According to WC, InBiF6 (No. 143) (remark: doubtful: it includes the strain energy of another functional's geometry) has a formation energy of -2.54 eV/atom.
At the vdW-DF-C09 level, ZnPt6Fe (No. 123) (remark: doubtful: it includes the strain energy of another functional's geometry) shows a formation energy of -0.27 eV/atom.
According to MACE-MPA-0 (machine-learned potential), TiZnCu2Te4 (No. 39) has a formation energy of -0.29 eV/atom.
According to DFT (r2SCAN), Nb5MoSi2 (P-4m2) (remark: doubtful: it includes the strain energy of another functional's geometry) has a formation energy of -0.42 eV/atom.
According to DFT-PBEsol, Pt3NiCo4 (No. 8) has a formation energy of -0.02 eV/atom.
According to MACE-MPA-0 (machine-learned potential), CSi5 (No. 21) has a formation energy of 0.18 eV/atom.
According to MACE-MPA-0 (machine-learned potential), AlGa2N2As (No. 44) (remark: doubtful: it relaxed to a cell whose proportions differ from the given one's by over 8%) has a formation energy of -0.46 eV/atom.
At the DFT-PBEsol level, Be2HgS2Te (No. 156) shows a formation energy of -0.47 eV/atom.
At the DFT (r2SCAN) level, Cs2SnClBr5 (I4mm) shows a formation energy of -1.61 eV/atom.
According to hybrid DFT (HSE06), In2WBr6 (Fm-3m) has a formation energy of -0.55 eV/atom.
According to BEEF-vdW, Cu2Pt3Ti (No. 65) has a formation energy of -0.54 eV/atom.
At the DFT (LDA) level, InVNbC (No. 164) (remark: doubtful: it includes the strain energy of another functional's geometry) shows a formation energy of -0.46 eV/atom.
At the MS0 level, ZnSnPb2S4 (No. 6) (remark: doubtful: it includes the strain energy of another functional's geometry) shows a formation energy of -0.44 eV/atom.
According to WC, BAl2P2As (No. 156) has a formation energy of -0.28 eV/atom.
According to DFT-PBEsol, In4Hf2SnO12 (P1) has a formation energy of -2.28 eV/atom.
According to DFT (r2SCAN), Al5NiCoRu3 (No. 99) has a formation energy of -0.69 eV/atom.